Computed values

crystal & space group & case & method & remark & result \\
\hline
(111)-oriented L12 InNi$_{3}$ surface & - & 4.3-Å-thick slab & PBE & - & total magnetic moment per atom 0.31 μB per atom \\
TiGeSi$_{2}$C$_{2}$Sn$_{2}$ & P3m1 & - & r2SCAN & doubtful: the cell and its end members may not have kept one structure & ΔE$_{mix}$ vs. P3m1 GeSiCSn and P3m1 TiSiCSn 26.31 meV atom⁻¹ \\
(010)-oriented In$_{3}$PAsSb surface & Imm2 & 8.7-Å-thick slab & MACE-MPA-0 (machine-learned potential) & - & γ$_{surf}$ 0.43 J/m2 \\
SiGe & Iba2 & - & GFN1-xTB (tight binding) & - & density of states within about 0.4 eV of the Fermi energy 0.152 states/eV per atom; mixing energy relative to Si and Ge in the Ia$\bar{3}$ structure -70.25 meV atom⁻¹ \\
ordered Ge$_{0.75}$Si$_{0.25}$ & P1 & aluminum-on-germanium substitution (site 1 of 9), 1/27 substitution & MACE-MPA-0 (machine-learned potential) & - & substitution energy E$_{sub}$ 0.24 eV \\
H$_{2}$YGaO$_{4}$ & Pm & - & PBE & - & aggregate shear-wave velocity V$_{S}$ 2.964 km/s; Debye temperature from elastic constants 460.4 K \\
CuSnO$_{2}$ & P4mm & isolated sheet, 4-layer-thick film & PBEsol+D3(BJ) & doubtful & work function Φ 5.02 eV \\
zinc telluride (ZnTe) & - & thin (10$\bar{1}$0)-oriented layer, thickness t ≈ 7 Å & PBE+D3(BJ) & - & electron affinity 3.32 eV \\